DFT results

RPBE//rev-vdW-DF2 run on reaction Ru(hfac)* + O* → Ru(CF3C(O)CC(CF3)O)* + OH* on Ru(0001), hfac: hexafluoroacetylacetonate (remark: the barrier may be far too high, as the path may not begin at the reactant's lowest pose) finished: activation barrier from the separately adsorbed reactants = 1.34 eV